First-principles data

HSE06 run on Hf(CN2)2 in Pbcn finished: calculated energy gap = 3.85 eV
r2SCAN run on orthorhombic PtI2 in Cmce, No. 64 finished: shear modulus = 4 GPa, E-modulus = 11 GPa
HSE06+D3 run on rhombohedral CaGe2As2 in R-3m, No. 166 finished: ΔHf = -0.49 eV atom⁻¹
r2SCAN run on monoclinic SmAcBe2O5 in Cc, No. 9, (100) slab finished: surface energy σ = 1.14 J/m²
HSE06 run on Ba4Ga6O12Te in I-43m finished: calculated Eg^dir = 2.92 eV, calculated Eg (with SOC) = 2.72 eV
HSE06 run on Li2ZnGeSe4 in I-4, window: 150 450 finished: position of the strongest Raman peak between 150 and 450 cm⁻¹ (HSE06) = 211 cm⁻¹, HSE06 differential Raman cross section per unit volume of the most intense peak between 150 and 450 cm⁻¹ = 931.4 10⁻⁹ per cm and steradian, sum of HSE06 scattering efficiencies of all Raman peaks from 150 to 450 cm⁻¹ excluding longitudinal optical phonons = 1575.9 10⁻⁹ per cm and steradian, HSE06 peak area of the strongest Raman mode in the 150–450 cm⁻¹ region, normalized to the area of the entire spectrum = 40 %, HSE06 maximum zone-center phonon frequency without the non-analytical term correction = 353 cm⁻¹
G0W0 from r2SCAN run on rhombohedral Rb6BaPb8O12 in R3, No. 146, start: r²SCAN finished: G0W0-corrected r2SCAN minimum direct band gap = 3.37 eV, minimum direct gap minus fundamental gap from G0W0 on top of r2SCAN = 0.06 eV
strained cells' levels (r2SCAN, without spin-orbit coupling) run on BiTeI in R-3m, temperature: 600, bands: hse06, carriers: electrons, doping: 19 finished: deformation potential constant E1 for electrons = 3.8 eV
HSE06 run on tetragonal ordered ZnSe0.2S0.8 in I-4m2, No. 119 finished: calculated energy gap = 3.05 eV
r2SCAN+rVV10 run on hexagonal Au2Bi3 in P63/mmc, No. 194 finished: maximum plasma frequency over all directions = 6.99 eV
HSE06+D3 run on trigonal TeS2 in P-3m1, No. 164 finished: calculated Eg^dir = 0.67 eV, calculated Eg (with SOC) = 0.38 eV, crystallographic density Dx = 4.64 g/cm³, decomposition energy (negative if stable) = 132 meV per atom
HSE06 run on orthorhombic Cs2Cu2SiTe4 in Ibam, No. 72 finished: ΔHf = -0.61 eV atom⁻¹
r2SCAN run on rhombohedral BPO3 in R3, No. 146 finished: ΔHf = -2.13 eV atom⁻¹
PBEsol run on tetragonal Sc2Ti2WIn in P4/mmm, No. 123, (110) slab finished: surface energy σ = 1.63 J/m²
r2SCAN+rVV10 run on monoclinic BAsSe3 in C2/m, No. 12 finished: bulk modulus B0 = 29 GPa
r2SCAN+rVV10, from the optical spectrum run on rhombohedral LaPrTe2 in R-3m, No. 166 finished: free-carrier plasma energy = 4.91 eV
r2SCAN run on tetragonal TaBO4 in I41/amd, No. 141, temperature: 300, grain: 20 finished: lattice thermal conductivity along the c axis at 300 K (BTE, r2SCAN) = 51.97 W/m·K
r2SCAN run on tetragonal YCo2B2 in I4/mmm, No. 139 finished: highest zone-centre vibrational wavenumber excluding the longitudinal-optical (LO) shift = 606 cm⁻¹, minimum optical vibrational frequency = 160 cm⁻¹, r.m.s. frequency √⟨ω²⟩ of the vibrational modes = 391 cm⁻¹
r2SCAN run on Ta6O in C2/c, (112) surface finished: work function Φ = 3.73 eV
an independent-particle absorption spectrum (r2SCAN+rVV10, shifted to HSE06's gap) run on In2Te3Se2 in Cm finished: calculated optical absorption edge minus bandgap = 0.16 eV, birefringence at 589 nm = 1.579, refractive index at 589 nm = 4.44
r2SCAN run on monoclinic GaAsO4 in P21/c, No. 14 finished: ΔHf = -1.63 eV atom⁻¹; vs measured: GaAsO4 (P3121): formation enthalpy = -240.6 kcal/mol (298 K)
r2SCAN+rVV10 run on orthorhombic CsIn2Sb2 in Immm, No. 71, (015) slab finished: surface energy σ = 0.36 J/m²
r2SCAN run on tetragonal Mg2VO3 in I4/mmm, No. 139, (001) slab (remark: may be polar) finished: surface energy σ = 1.24 J/m²
r2SCAN run on Co3RuB5 in Cm finished: shear modulus = 122 GPa, E-modulus = 316 GPa